Zr5Ta (P-62m) by hybrid DFT (HSE06) (remark: doubtful: it includes the strain energy of another functional's geometry) → formation energy 0.1 eV per atom
Ir4CuAl3 (Pmmm) by vdW-DF-cx → formation energy -0.7 eV per atom
Sr2Ta2O7 (Cmcm) by DFT (r2SCAN) → formation energy -3.4 eV per atom
V4GaGeC2 (P-6m2) by RPA@r²SCAN → formation energy -0.5 eV per atom